DFT results

| crystal | symmetry | case | theory | remark | result |
|---|---|---|---|---|---|
| Pd9NiSn2 | P4/mmm | Al substituting for Sn, 1 in 4 | PBEsol | doubtful | substitution energy -0.5 eV |
| Ge6Si9Sb | C2/m | far pair | r²SCAN+SOC | doubtful: it includes the strain energy of another functional's geometry | interaction energy of the pair (negative for attraction) 0.060 eV |
| (010) ordered Ta0.5Nb0.5NiAl2 surface | Cm | 3.8 Å slab | HSE06 | - | calculated band gap 0.0 eV |
| Ta3W2Fe | P4/mmm | neutral vacancy on the tungsten sublattice (VW), supercell size: 24 atoms, reference: pure elements | PBEsol | - | defect formation energy 3.0 eV |
| SrCuGe | P-6m2 | (11-20) surface, 6.2 Å film | r2SCAN | - | density of states within about 0.2 eV of the Fermi level 0.629 states/eV per atom |
| (11-20) RbScHgBr6 surface | P312 | 7.1 Å slab | r2SCAN | - | surface energy 0.1 J/m² |
| NiMn6Pd | Pmm2 | - | PBEsol | doubtful | net moment 0.1 μB per atom |
| (10-10) Ag2Cr2TiSe6 surface | P-31m | 5.4 Å slab | r2SCAN | - | work function 5.1 eV |